Simulation summary

* pentatitanium trisilicide (space group No. 193), N interstitial defect adjacent to a missing Ti atom, Ti(4d) vacancy: RPBE + defect scattering theory (remark: not checked against measurements; only the initial slope, as a whole at.% may add far less; only metastable, as the same atoms are lower as a pair) Δρ0,avg/c in the dilute limit 110 μΩ cm per at.%
* Pt₂Al₃ (space group No. 164), N interstitial defect, displacing one Pt atom from its lattice site: r2SCAN + defect scattering theory (remark: not checked against measurements; less reliable, as a host atom has left its site; spin-orbit coupling would change it) Δρ0,avg/c in the dilute limit 43.8 μΩ cm per at.%, Δρ0,a/c in the dilute limit 32.7 μΩ cm per at.%, residual resistivity increase per at.% of defects along [001], dilute limit 66.1 μΩ cm per at.%
* titanium disilicide (space group No. 70), Cl on Si's site near Si on Ti's site, axes labelled so that c > b > a: r2SCAN + defect scattering theory (remark: not checked against measurements) Δρ0,avg/c in the dilute limit 35.5 μΩ cm per at.%, Δρ0,a/c in the dilute limit 34.5 μΩ cm per at.%, specific residual resistivity along the b axis (dilute limit) 34.1 μΩ cm per at.%, residual resistivity increase per at.% of defects along [001], dilute limit 38.0 μΩ cm per at.%
* Cu₃Al (space group No. 59), O interstitial defect adjacent to a missing Cu atom, Cu vacancy on Wyckoff position 4e, cell setting a < b: PBEsol + defect scattering theory (remark: not checked against measurements) Δρ0,avg/c in the dilute limit 12.6 μΩ cm per at.%
* Zr4Al3 (space group P6/mmm), interstitial C next to a vacancy of Al, in a hole beside the vacant site: RPBE + defect scattering theory (remark: not checked against measurements) Δρ0,avg/c in the dilute limit 54.1 μΩ cm per at.%
* CaSi2 (space group R-3m), interstitial Cl next to a vacancy of Ca: RPBE + defect scattering theory (remark: not checked against measurements) Δρ0,avg/c in the dilute limit 66.4 μΩ cm per at.%
* tantalum metal (space group No. 229), N interstitial defect adjacent to a vacancy: r2SCAN + defect scattering theory dρ_0/dc (c → 0) 8.92 μΩ cm per at.%
* Al3Ni (space group Pnma), interstitial C next to a vacancy of Ni: r2SCAN + defect scattering theory (remark: not checked against measurements; a host atom left its site as it relaxed; another form has nearly the same energy) Δρ0,avg/c in the dilute limit 47.5 μΩ cm per at.%, Δρ0,a/c in the dilute limit 56.4 μΩ cm per at.%, specific residual resistivity along the b axis (dilute limit) 34.9 μΩ cm per at.%, residual resistivity increase per at.% of defects along [001], dilute limit 51.0 μΩ cm per at.%
* Al3Sc (space group Pm-3m), interstitial H next to a vacancy of Sc, in a hole beside the vacant site: r2SCAN + defect scattering theory (remark: not checked against measurements) dρ_0/dc (c → 0) 12.9 μΩ cm per at.%
* Al (space group Fm-3m), interstitial O next to a vacancy of Al: LAK + defect scattering theory dρ_0/dc (c → 0) 4.44 μΩ cm per at.%
* ruthenium aluminide (space group No. 221), O interstitial defect adjacent to a missing Ru atom, in a hole beside the vacant site: PBEsol + defect scattering theory (remark: not checked against measurements) dρ_0/dc (c → 0) 10.5 μΩ cm per at.%